{"formula": "BH3 adsorbed on the clean Co(0001) surface", "case": "adsorbed without dissociation, 1.19/nm²", "xc": "RPBE", "remark": "the same calculation in r2SCAN+rVV10 missed its lab check; counts from the monomer, though the vapour can be largely dimers", "adsorption energy (negative if bound) [eV]": -1.74}
{"formula": "(bis(trimethylsilyl)amido)diethylindium adsorbed on bare Cu(111)", "case": "adsorbed without dissociation, 0.67/nm²", "xc": "rev-vdW-DF2", "remark": "the same calculation in r2SCAN+rVV10 missed its lab check", "adsorption energy (negative if bound) [eV]": -1.30}
{"formula": "adsorbed N2H4 on amorphous Al2O3 at an OH coverage of 7.2 groups per nm²", "case": "adsorbed without dissociation, 0.90/nm²", "xc": "ωB97M-V//r2SCAN+rVV10", "remark": "not checked against measurements; one small patch, and a learned potential made the glass; the surface is metastable, as it has a lower form", "adsorption energy (negative if bound) [eV]": -1.49}
{"formula": "HCl adsorbed on fluorinated rutile TiO2(110), with 5.2 terminal F and 5.2 bridging F per nm²", "case": "coverage 0.87 per nm², intact", "xc": "r2SCAN+rVV10 in VASP", "remark": "not checked against measurements; depends on the slab's thickness; the surface is metastable, as it has a lower form", "adsorption energy (negative if bound) [eV]": -0.22}